Simulation summary

Q: What does transition-state theory on optB88-vdW//r2SCAN+rVV10 give for the reaction HfCp2Me2 → C12H15Hf* + H* (by C-H scission; HfCp2Me2 = bis(cyclopentadienyl)dimethylhafnium) at a full inhibitor layer of aniline (bound by aniline → C6H6N* + ½ H2; 1.9 per nm²) on Ru(0001) (clean surface) (supercell area 1.57 nm², p_gas = 10 Pa) (remark: not checked against measurements; with estimated vibrations)?
A: The Arrhenius activation energy of the reaction from the adsorbed state (250 °C) is 0.30 eV, the log10 of the rate constant of the reaction from the adsorbed state in s⁻¹ (250 °C) is 7.6, the log10 of the reverse rate constant in s⁻¹ (250 °C) is 5.5 and the log10 of the reaction probability per collision (250 °C) is -2.2.